DFT results

rev-vdW-DF2 predicts that the band of the O-H stretch of weakly hydrogen-bonded OH2 bonded to Y (one mode per cell) at the reacting site after the step Y-O-H* + HfCl4 → Y-O-HfCl3* + HCl (earlier: YCp3 binds at O-H and loses Cp as CpH, then H2O replaces the grafted group's Cp with OH, releasing CpH (twice)) on α-cristobalite SiO₂(101) surface with 4.9 single silanol groups per nm² (lateral cell size 1.6 nm²) (remark: one OH had gained or lost an atom beforehand, which the equation doesn't show; the product may have lower forms) has a ⟨d⟩ of the stretching bonds of 0.984 angstrom.